First-principles data

formula; functional; remark; reaction threshold energy from thermochemistry at 0 K [eV]
ionizing electron–Ag(N2) collision yielding N2⁺ + Ag + 2e in the gas phase; PBE0-D3(BJ)//ωB97X-D3(BJ); not checked against measurements; 15.75
ionizing collision of an electron with a free HfF3(NH3) molecule producing HfF2(NH3) + F⁺ + 2e; CCSD(T)//ωB97X-D3(BJ); "not checked against measurements; the spin-orbit correction may lower a closed shell slightly too much"; 23.91